First-principles data

At the PET-OMat-S (machine-learned potential) level, Ba2CuO2Cl (space group #166) (biaxially strained by -1% in the (0001) plane) shows a strain energy of 1.292 meV per atom and an average in-plane normal stress (+ tensile, − compressive) of -0.801 GPa.

According to GGA-PBE, NbO2 (space group C2/m) (+2.25% biaxial strain in the (001) plane) has a strain energy of 15.00 meV per atom and an average in-plane normal stress (+ tensile, − compressive) of 7.945 GPa.

At the PET-OMat-S (machine-learned potential) level, YSc2N3 (space group #12) (-0.75% [010] uniaxial strain) shows a strain energy of 0.738 meV per atom and an axial stress under uniaxial loading (tensile positive) of -2.473 GPa.

At the r²SCAN+rVV10 level, 2H-WSe2 (space group #194) (biaxially strained by -1% in the (0001) plane) shows a strain energy of 3.436 meV per atom and an average in-plane normal stress (+ tensile, − compressive) of -2.586 GPa.